{"formula": "orthorhombic Ge₄Se₉", "sg": "Pca2₁, no. 29", "case": "(010) face", "xc": "the study of adsorption in HSE06+D4 (starting from r2SCAN+rVV10's structures)", "adsorption energy of CO by HSE06+D4 [eV]": -0.37}
{"formula": "CaGa2As2O7", "sg": "R32", "xc": "r2SCAN+rVV10", "volume [Å³/atom]": 15.0}